Simulation summary

TaNb3N4 [C2] / LDA / calculated band gap: 0.3 eV